Calculated properties

- tetragonal Sc-Ru-Ir compound Sc4RuIr3 (space group No. 139), neutral Ru-site vacancy, 32 atoms per supercell: SG4 electronic density of states near the Fermi level (within about 0.4 eV) 0.348 states/eV per atom
- monoclinic calcium thallium iodide (CaTl2I4) (space group No. 12), (100) face, film thickness 19.6 Å: DFT-r2SCAN (remark: doubtful: the cells may differ in a second way, such as a distortion that only some of them made, so their differences needn't come from the stated change) ionization potential 6.09 eV
- GaNbO4 (space group I41md): r2SCAN+rVV10 average electron effective mass 1.15 mₑ
- tetragonal niobium boride (Nb3B2) (space group No. 127), Zn-on-Nb substitution (12-fold site), 1 out of 18: DFT-HSE06 (remark: doubtful: it includes the strain energy of another functional's geometry) substitution energy 1.21 eV
- cubic Mn-Co-Pt-Ga compound MnCoPtGa (space group No. 216), (110) face, film thickness 4.2 Å: DFT-HSE06 calculated band gap E_g 0.00 eV
- orthorhombic chromium silver sulfide (CrAg3S4) (space group No. 42): DFT-PBEsol length of lattice vector a 7.883 Å, b 7.891 Å, c-axis lattice parameter 10.69 Å, density 5.033 g/cm3, mean nearest-neighbour distance 2.261 Å, mean interatomic distance between chromium and its 4 nearest neighbouring atoms 2.131 Å
- cubic Li-Mg-In compound Li2MgIn (space group No. 225), (110) face, film thickness 14.1 Å: HSE12s+SOC electronic density of states near the Fermi level (within about 0.2 eV) 0.363 states/eV per atom
- monoclinic Ge5 Nb1 Si3 Ti3 (space group No. 3), Zn-on-Ge substitution (next to 4 Ge, 1 Nb, 5 Si and 4 Ti), 1 out of 15: DFT-HSE06 electronic density of states near the Fermi level (within about 0.4 eV) 0.265 states/eV per atom
- cubic Hf-Au-Al compound HfAuAl (space group No. 216), neutral Au-site vacancy, 48 atoms per supercell: DFT-r2SCAN mean radial shift ⟨Δr⟩ of the defect's first neighbours (negative if inward) -0.141 Å, maximum host-atom displacement Δr_max 0.355 Å
- tetragonal scandium hafnium germanide (Sc2HfGe2) (space group No. 127), (100) face, film thickness 10.7 Å: HSEsol calculated band gap E_g 0.00 eV
- YNi3AlTl (space group Imma): DFT-r2SCAN V/N 16.2 Å3/atom
- hexagonal Ba-Au compound BaAu5 (space group No. 191), (10-10) face, film thickness 8.0 Å: HISS WF 4.22 eV
- tetragonal strontium yttrium chromium oxide (SrYCr2O8) (space group No. 119), neutral Cr-site vacancy (site 1 of 2), 36 atoms per supercell: HSE12s cell spin magnetic moment 3 μ_B, highest spin magnetic moment among all atomic sites 0.865 μ_B
- monoclinic Au-Ag-In compound Au3Ag6In2 (space group No. 12): PET-OMAD-S (machine-learned potential) bulk modulus 110 GPa
- monoclinic Nb-V-Mo compound Nb8V2Mo (space group No. 12), (100) face, film thickness 22.6 Å: r2SCAN+SOC calculated band gap E_g 0.00 eV
- orthorhombic S1 Se2 Y2 (space group No. 63), neutral He interstitial, 30 atoms per supercell: DFT-HSE06 calculated maximum bandgap in the neighbourhood of the Fermi energy 1.415 eV, calculated occupied-unoccupied gap 1.415 eV
- monoclinic Ni-Ag-In compound NiAg8In5 (space group No. 6), neutral In-site vacancy (site 5 of 5), 28-atom cell, μ_i = μ_i(pure element): DFT-PBEsol E_f 0.85 eV
- orthorhombic barium cobalt silicide (BaCoSi2) (space group No. 59), (100) face, film thickness 3.9 Å: r2SCAN+rVV10 WF 2.41 eV
- A15 iron (space group No. 223), (001) face, film thickness 11.6 Å: DFT-r2SCAN mean nearest-neighbour distance 2.333 Å, film thickness (nucleus to nucleus) 11.46 Å, min. internuclear distance 2.254 Å
- monoclinic As1 Co1 O4 (space group No. 12), two-dimensional crystal, 2L: DFT (LDA) calculated band gap E_g 1.07 eV
- monoclinic sodium mercury selenide (NaHgSe) (space group No. 12), neutral Na-on-Hg antisite defect, 24 atoms per supercell: DFT-HSE06 (remark: doubtful) calculated maximum bandgap in the neighbourhood of the Fermi energy 0.964 eV
- V2MnSn5Si (space group C2): PET-OMat-S (machine-learned potential) (remark: doubtful: it relaxed to a cell whose proportions differ from the given one's by over 8%) elastic Debye temperature θ_D 198.6 K
- orthorhombic ordered PbSe0.5Te0.5 (space group No. 31), (100) face, film thickness 9.1 Å: DFT-HSE06 ionization potential 4.92 eV
- Cr5Te6Se2 (space group C2/m), neutral Te-on-Cr antisite (next to 2 Se and 4 Te), 26-atom cell: PBEsol+DMFT maximum PM-phase persistent d-shell moment 3.338 μ_B, largest instantaneous d-shell magnetic moment 3.570 μ_B
- hexagonal Co-Ni-Cu compound CoNiCu2 (space group No. 187), (11-20) face, film thickness 3.7 Å: DFT-PBEsol WF 4.61 eV
- monoclinic aluminum niobate (space group No. 15), (110) face, film thickness 8.6 Å: HSEsol electron affinity χ 3.47 eV
- monoclinic zinc tungsten oxide (Zn2WO4) (space group No. 15), (001) face, film thickness 6.5 Å: DFT-HSE06 (remark: doubtful: the cells may differ in a second way, such as a distortion that only some of them made, so their differences needn't come from the stated change) calculated lowest direct band-gap energy E_dir 2.754 eV
- Sc4Si3GeO14 (space group P1): HLE16 reciprocal of the direction-averaged inverse hole effective mass 2.784 mₑ
- monoclinic ordered Hg0.375Zn0.625S (space group No. 6), neutral Hg-site vacancy (site 3 of 3), 32 atoms per supercell: BEEF-vdW (remark: doubtful: the moment doesn't fit the electron count, so bands are partly filled on this k-mesh) cell spin magnetic moment 1.116 μ_B, highest spin magnetic moment among all atomic sites 0.184 μ_B
- orthorhombic Cr-Fe-Co compound Cr3FeCo4 (space group No. 42): MEAM (force field) G_Hill 47.93 GPa, VRH Young's modulus 132.8 GPa, highest zone-center phonon frequency of the computed cell 281.4 cm^-1, energy relative to the composition-weighted average of CrCo and FeCo in their Pmma forms -3.806 meV atom⁻¹, VRH Poisson's ratio 0.386, speed of sound (longitudinal, polycrystalline) 5.616 km s⁻¹
- TaNb2Co9 (space group R-3m): DFT-PBEsol electronic density of states near the Fermi level (within about 0.4 eV) 1.094 states/eV per atom, G_Hill 138.4 GPa, VRH Young's modulus 354.3 GPa, C11 462.6 GPa, C12 179.8 GPa, C13 156.9 GPa
- cubic palladium telluride (Pd7Te) (space group No. 225): DFT-r2SCAN electronic density of states near the Fermi level (within about 0.4 eV) 1.212 states/eV per atom